Simulation summary

| Compound | Symmetry | System | Theory | Remark | Result |
|---|---|---|---|---|---|
| CsNi₃Sc₁₂Ge₃Te₁₂ | P-62m | - | r2SCAN meta-GGA | - | bulk elastic modulus 33 GPa |
| KCa₆GdF₁₆ | P-6m2 | - | r2SCAN meta-GGA | the magnetic order is undecided | largest atom-resolved magnetic moment 6.74 μB |
| Bi₈S₃ | R-3m | - | r2SCAN+rVV10 | - | mass density 8.67 g/cc; E_hull (compound itself excluded from the hull) 37 meV atom⁻¹; E_coh 2.86 eV/atom; DOS at EF 0.06 per eV per atom |
| CoRh₃ | P6₃/mmc | (0001) facet | r2SCAN meta-GGA | - | surface energy per unit area 2.13 J m⁻² |
| Cu₅Be₂B₅Te₁₂ | I-4 | H at an interstitial site | the study of a defect (r2SCAN+rVV10, against HSE06's band edges) | - | E_f(defect) at EF = (EV + EC)/2 for the most favorable chemical potentials 1.00 eV |
| Li6CdGe3Te2Se4S4 | Pc | - | derived from HSE06, and from the study of doping limits (r2SCAN, against HSE06's band edges) | - | energy span from the hole-doping limit to the electron-doping limit 0.86 eV |
| CsTi5O8 | Pm | - | r2SCAN meta-GGA | - | formation energy -3.00 eV/atom |
| CaCo₂Pt₁₀Sn₃ | P4/mmm | (114) facet | r2SCAN meta-GGA | on (114), with the saddle 0.26 eV below the gas | kinetic barrier to dissociative adsorption of H₂O gas with the r2SCAN meta-GGA 0.00 eV |
| RuOsS₄ | P2₁/c | - | rev-vdW-DF2 | - | formation energy -0.56 eV/atom |
| LiY5Al3 | P63/mcm | - | r2SCAN meta-GGA | the magnetic order is undecided | magnetic moment per atom 0.06 Bohr magnetons per atom |
| K₁₅N₁₆HO₁₆F₃₂ | Cm | - | r2SCANh | - | average volume per atom 15.6 Å³/atom |
| Co13Ni3 | Amm2 | - | r2SCAN meta-GGA | - | elastic shear modulus 101 GPa; Young's modulus (Y) 265 GPa |
| BaSrScGaSnO3 | Pbcm | - | r2SCAN meta-GGA | - | mass density 5.46 g/cc; E_hull (compound itself excluded from the hull) 55 meV atom⁻¹; E_coh 5.24 eV/atom; DOS at EF 0.05 per eV per atom |
| Ag2In2TiTe4 | P42/mcm | - | r2SCAN+rVV10 | - | calculated energy band gap 0.40 eV |
| Na₃Y₄AgSe₆S₂ | P2/m | - | derived from HSE06, and from the study of doping limits (r2SCAN, against HSE06's band edges) | - | energy span from the hole-doping limit to the electron-doping limit 0.67 eV |
| wurtzite ZnS | P6₃mc | - | r2SCAN's harmonic phonons | - | band gap shift due to zero-point motion in a fixed cell, with phonons from r2SCAN -103 meV; band gap renormalization at 300 K (fixed lattice, r2SCAN phonons) -196 meV |